{"formula": "[Co(C3H3N2)(H2O)5]²⁺ complex in water", "case": "octahedral, quintet, ligand bound by 1 ring N; ligand, in any protonation state: imidazole", "xc": "ωB97M-V/SMD//B3LYP-D4 with no outer waters", "remark": "a ligand is largely a radical, so the oxidation state is only formal", "Wiberg bond order from Co to the ligand's ring N": 0.21, "lowest Wiberg bond order from Co to water": 0.15, "highest Wiberg bond order from Co to water": 0.16}
{"formula": "[Co(C2H3N3)(OH)(H2O)4]²⁺ complex in water", "case": "octahedral, singlet, ligand bound by 1 ring N, protonated at ring N; ligand, in any protonation state: 1,2,4-triazole", "xc": "ωB97M-V/SMD//B3LYP-D4 with no outer waters", "Wiberg bond order from Co to the ligand's ring N": 0.44, "Wiberg bond order from Co to hydroxide": 0.61, "lowest Wiberg bond order from Co to water": 0.24, "highest Wiberg bond order from Co to water": 0.36}